DFT results

MgLaMn2Al (I-4m2, tetragonal) | HSE06 (remark: doubtful: it relaxed to a cell whose proportions differ from the given one's by over 8%) | transverse sound velocity vt of the polycrystalline aggregate: 2.150 km/s | θD from elastic constants: 248.8 K
ordered Ti3Ni2In0.5Ga0.5 (I4/mmm, tetragonal) | PET-OMat-S (machine-learned potential) | transverse sound velocity vt of the polycrystalline aggregate: 2.408 km/s | θD from elastic constants: 327.7 K
Sn3TeSeI2 (Cm, monoclinic) | LDA | transverse sound velocity vt of the polycrystalline aggregate: 1.446 km/s | θD from elastic constants: 148.9 K
Zr6Ag3AlIn2 (Cmmm, orthorhombic) | PET-MAD-S 1.6 (machine-learned potential) | transverse sound velocity vt of the polycrystalline aggregate: 1.952 km/s | θD from elastic constants: 239.8 K
ScZrCoZn (P4mm, tetragonal) | HSE06 | transverse sound velocity vt of the polycrystalline aggregate: 3.256 km/s | θD from elastic constants: 411.0 K
Sr2ZnSi (Amm2, orthorhombic) | HSE06 | transverse sound velocity vt of the polycrystalline aggregate: 2.504 km/s | θD from elastic constants: 264.6 K
NbPd2Cu (P4/mmm, tetragonal) | HISS (remark: doubtful: it relaxed to a cell whose proportions differ from the given one's by over 8%) | transverse sound velocity vt of the polycrystalline aggregate: 1.911 km/s | θD from elastic constants: 259.7 K
GaAl5N5As (R3, rhombohedral) | PBEsol | transverse sound velocity vt of the polycrystalline aggregate: 4.676 km/s | θD from elastic constants: 673.0 K